DFT results

1. rearrangement of Hf(NH₂)I₂* into Hf(HI)(NH)I* on the Hf/N termination of HfN(100): harmonic transition-state theory on RPBE//rev-vdW-DF2 (remark: the program warned about an electronic state) log10 of the forward rate constant in s⁻¹ at 200 °C -6.2, log10 of the forward rate constant in s⁻¹ at 300 °C -2.7, log10 of the forward rate constant in s⁻¹ at 400 °C -0.2, log₁₀ of the backward rate constant k_b (s⁻¹) at 300 °C 11.7
2. H atom transfer from adsorbed CH₂NH₂ to the Si-terminated (112) surface of tetragonal MoSi₂, leaving CH₂NH*: harmonic transition-state theory on optB88-vdW//rev-vdW-DF2 (remark: the same calculation in rev-vdW-DF2 missed its lab check on barriers; the surface itself rearranges) log10 of the forward rate constant in s⁻¹ at 200 °C 2.9, log10 of the forward rate constant in s⁻¹ at 300 °C 4.6, log10 of the forward rate constant in s⁻¹ at 400 °C 5.8, log10 of the reverse rate coefficient in s⁻¹ per surface site at 300 °C, for unit coverages of the reacting species 0.8
3. F-transfer step from adsorbed SiH₂F₂ to the Mo(111) surface, SiH₂F₂* → SiH₂F* + F*: harmonic transition-state theory on r2SCAN+rVV10//rev-vdW-DF2 (remark: the same calculation in rev-vdW-DF2 missed its lab check on barriers; it probably has a faster way to split) log10 of the forward rate constant in s⁻¹ at 200 °C 10.6, log10 of the forward rate constant in s⁻¹ at 300 °C 11.0, log10 of the forward rate constant in s⁻¹ at 400 °C 11.3, log10 of the reverse rate coefficient in s⁻¹ per surface site at 300 °C, for unit coverages of the reacting species 0.2, log10 γ at 300 °C, γ = reaction probability per gas-surface collision 0.0
4. reaction H2* → 2 H* on Al-terminated θ-CuAl2(001) precovered with 15.7 Al per nm², A = 1.46 nm²: harmonic transition-state theory on optB88-vdW//rev-vdW-DF2 (remark: the same calculation in rev-vdW-DF2 missed its lab check on clean surfaces' barriers; a stray imaginary mode, so a lower structure may lie near; the surface itself rearranges) log10 of the forward rate constant in s⁻¹ at 200 °C 2.4, log10 of the forward rate constant in s⁻¹ at 300 °C 3.6, log10 of the forward rate constant in s⁻¹ at 400 °C 4.4
5. reaction SiHCl* → SiCl* + H* on Si-terminated ZrSi2(021) (axes c < a < b): harmonic transition-state theory on rev-vdW-DF2 (remark: this method missed its lab check on barriers; the barrier may be too low, as DFT didn't follow the whole path) log10 of the forward rate constant in s⁻¹ at 200 °C 11.9, log10 of the forward rate constant in s⁻¹ at 300 °C 12.0, log10 of the forward rate constant in s⁻¹ at 400 °C 12.1, log10 of the reverse rate coefficient in s⁻¹ per surface site at 300 °C, for unit coverages of the reacting species 6.4
6. reaction Si(CH3)(OCH(CH2N(CH3)2)(CH3))* → SiOCH(CH2N(CH3)2)(CH3)* + CH3* on Cu(111): harmonic transition-state theory on RPBE//rev-vdW-DF2 log10 of the forward rate constant in s⁻¹ at 200 °C -2.2, log10 of the forward rate constant in s⁻¹ at 300 °C 0.4, log10 of the forward rate constant in s⁻¹ at 400 °C 2.3, log10 of the reverse rate coefficient in s⁻¹ per surface site at 300 °C, for unit coverages of the reacting species 9.7
7. reaction of adsorbed H₂ with adsorbed Cl to give adsorbed HCl and adsorbed H on Rh(111) pre-covered with 7.0 Cl atoms per nm², A = 1.01 nm²: harmonic transition-state theory on r2SCAN+rVV10//rev-vdW-DF2 (remark: the same calculation in rev-vdW-DF2 missed its lab check on clean surfaces' barriers; the slab's lower magnetic state isn't used) log10 of the site-normalized forward rate constant in s⁻¹ at unit coverages, 200 °C 3.0, log10 of the site-normalized forward rate constant in s⁻¹ at unit coverages, 300 °C 4.3, log10 of the site-normalized forward rate constant in s⁻¹ at unit coverages, 400 °C 5.2, log10 of the reverse rate coefficient in s⁻¹ per surface site at 300 °C, for unit coverages of the reacting species 4.3
8. H-transfer step from adsorbed CH₃C(C)C(CH₂)O to the Ru(0001) surface, CH₃C(C)C(CH₂)O* → CH₃C(C)C(CH)O* + H*: harmonic transition-state theory on RPBE//rev-vdW-DF2 log10 of the forward rate constant in s⁻¹ at 200 °C 6.6, log10 of the forward rate constant in s⁻¹ at 300 °C 7.8, log10 of the forward rate constant in s⁻¹ at 400 °C 8.6, log10 of the reverse rate coefficient in s⁻¹ per surface site at 300 °C, for unit coverages of the reacting species 4.5
9. dissociation of adsorbed IrF₆ into adsorbed IrF₅ and F on Al-precovered Ir(111) (11.6 Al atoms per nm²), A = 1.03 nm²: harmonic transition-state theory on r2SCAN+rVV10//rev-vdW-DF2 (remark: the same calculation in rev-vdW-DF2 missed its lab check on clean surfaces' barriers; the surface itself rearranges; an adsorbed state may be short-lived; it may split as it lands; the search may have missed a lower arrangement of the layer; no saddle was found on the path; may be too fast, as any rise to the separated fragments isn't counted; further bonds break past the saddle) log10 of the forward rate constant in s⁻¹ at 200 °C 13.0, log10 of the forward rate constant in s⁻¹ at 300 °C 13.1, log10 of the forward rate constant in s⁻¹ at 400 °C 13.1
10. the reaction Ti(C6H6)* → Ti* + C6H6* on Si-terminated C54-TiSi2(111): harmonic transition-state theory on optB88-vdW//rev-vdW-DF2 (remark: the same calculation in rev-vdW-DF2 missed its lab check on barriers; only an estimate, as no saddle converged) log10 of the forward rate constant in s⁻¹ at 200 °C -1.6, log10 of the forward rate constant in s⁻¹ at 300 °C 1.0, log10 of the forward rate constant in s⁻¹ at 400 °C 2.9, log10 of the reverse rate coefficient in s⁻¹ per surface site at 300 °C, for unit coverages of the reacting species 11.8
11. the reaction CHC* → CH* + C* on Si-terminated TiSi(210) (axes b < c < a): harmonic transition-state theory on RPBE//rev-vdW-DF2 (remark: the surface itself rearranges) log10 of the forward rate constant in s⁻¹ at 200 °C 1.2, log10 of the forward rate constant in s⁻¹ at 300 °C 3.4, log10 of the forward rate constant in s⁻¹ at 400 °C 4.9, log10 of the reverse rate coefficient in s⁻¹ per surface site at 300 °C, for unit coverages of the reacting species 8.6
12. the reaction Ta(NH3)F* → Ta(NH2)(HF)* on N-terminated ε-TaN(10-11): harmonic transition-state theory on rev-vdW-DF2 (remark: this method missed its lab check on barriers) log10 of the forward rate constant in s⁻¹ at 200 °C -7.2, log10 of the forward rate constant in s⁻¹ at 300 °C -3.5, log10 of the forward rate constant in s⁻¹ at 400 °C -0.8, log₁₀ of the backward rate constant k_b (s⁻¹) at 300 °C 9.3
13. decomposition of surface-bound CH₂CN(CH₂)CH₂ to surface-bound CH₂CNCH₂ and CH₂ on silicon-terminated NiSi₂(111): harmonic transition-state theory on rev-vdW-DF2 (remark: this method missed its lab check on barriers) log10 of the forward rate constant in s⁻¹ at 200 °C -3.4, log10 of the forward rate constant in s⁻¹ at 300 °C -0.5, log10 of the forward rate constant in s⁻¹ at 400 °C 1.5, log10 of the reverse rate coefficient in s⁻¹ per surface site at 300 °C, for unit coverages of the reacting species 3.9
14. formation of Al(N(CH₃)₂)2* and (Cp)* from Al(N(CH₃)₂)2(Cp)* on RhAl(110) terminated by both Al and Rh atoms: harmonic transition-state theory on r2SCAN+rVV10//rev-vdW-DF2 (remark: the same calculation in rev-vdW-DF2 missed its lab check on barriers; an earlier saddle may be higher) log10 of the forward rate constant in s⁻¹ at 200 °C 12.8, log10 of the forward rate constant in s⁻¹ at 300 °C 13.1, log10 of the forward rate constant in s⁻¹ at 400 °C 13.1, log10 of the reverse rate coefficient in s⁻¹ per surface site at 300 °C, for unit coverages of the reacting species 8.0, log10 γ at 300 °C, γ = reaction probability per gas-surface collision 0.0
15. reaction Mo((CH3)3CN)2(NH)* → Mo((CH3)3CN)2N* + H* on Mo/N-terminated β-Mo2N(001): harmonic transition-state theory on r2SCAN+rVV10//rev-vdW-DF2 (remark: the same calculation in rev-vdW-DF2 missed its lab check on barriers; the program warned about an electronic state) log10 of the forward rate constant in s⁻¹ at 200 °C 1.8, log10 of the forward rate constant in s⁻¹ at 300 °C 3.8, log10 of the forward rate constant in s⁻¹ at 400 °C 5.2, log10 of the reverse rate coefficient in s⁻¹ per surface site at 300 °C, for unit coverages of the reacting species 4.5
16. dissociation of Al(N(CH₃)₂)Br₂* into Al(N(CH₃)₂)Br* and Br* on Al-terminated Al₃Ta(110): harmonic transition-state theory on rev-vdW-DF2 (remark: this method missed its lab check on barriers) log10 of the forward rate constant in s⁻¹ at 200 °C 7.5, log10 of the forward rate constant in s⁻¹ at 300 °C 8.4, log10 of the forward rate constant in s⁻¹ at 400 °C 9.0, log10 of the reverse rate coefficient in s⁻¹ per surface site at 300 °C, for unit coverages of the reacting species 11.3, log10 γ at 300 °C, γ = reaction probability per gas-surface collision 0.0